DFT results

According to rev-vdW-DF2 on r2SCAN+rVV10 geometries, one NH3 molecule in low-density amorphous SiO2 network (passing through a ring of 9 Si and 9 O at one periodic cell's bottleneck, centred 2.26 Å from the nearest atom of the undisturbed structure, closest contact 2.16 Å between H of the gas and O of the glass) (remark: not checked against measurements; the glass is a bond-switching model; a lower path may be missing) has a bottleneck energy of the easiest permeation path through the glass, relative to the permeant in vacuum of 0.32 eV and an energy barrier for diffusion along the easiest path through the glass (highest point minus lowest-energy site) of 1.02 eV.